## CsCl-type TlBr (#221)
GLLB-SC results
electron effective mass: 0.25 m_e
expt.: electron mass 0.5 m_e (cubic, polaron)

## C<sub>4</sub>H<sub>8</sub>N<sub>10</sub>O<sub>8</sub> (#2), P = 6 GPa
r2SCAN+D3(BJ) results
remark: doubtful
electron effective mass: 3.73 m_e

## Pb<sub>3</sub>CdSe<sub>4</sub> (#38)
HSE06 hybrid DFT results
electron effective mass: 0.15 m_e

## C<sub>4</sub>O<sub>2</sub>S<sub>4</sub> (#14), P = 0.5 GPa
r2SCAN+D3(BJ)-ATM results
electron effective mass: 2.48 m_e

## Na<sub>2</sub>SiSe<sub>3</sub> (#36), +0.5% equibiaxial strain in (001)
GGA-PBEsol results
electron effective mass: 0.29 m_e

## brookite TiO<sub>2</sub> (#61), +0.75% equibiaxial strain in (001)
GGA-PBEsol results
electron effective mass: 1.47 m_e
expt.: unstrained TiO2 (anatase, I41/amd): electron mass 1 m_e (smallest effective mass, slightly oxygen-deficient)

## Ba<sub>3</sub>ZrTi<sub>2</sub>O<sub>9</sub> (#38), +0.5% equibiaxial strain in (001)
LAK results
electron effective mass: 0.80 m_e

## C<sub>28</sub>H<sub>24</sub>N<sub>2</sub>O<sub>4</sub>S<sub>4</sub> (#2), P = 0.5 GPa
HSE06+D3(BJ) results
electron effective mass: 2.03 m_e

## MgZn<sub>5</sub>S<sub>6</sub> (#21)
PBEsol+D3 results
electron effective mass: 0.18 m_e

## C<sub>2</sub>N<sub>2</sub>Te<sub>3</sub> (#62)
HSE06+D3(BJ) results
electron effective mass: 0.64 m_e

## LiLaTi<sub>2</sub>O<sub>6</sub> (#146)
vdW-DF-C09 results
electron effective mass: 1.21 m_e

## K2ZnCl2Br2 (I4/mmm), on the lattice of K2CdCl2Br2
vdW-DF-cx results
electron effective mass: 0.49 m_e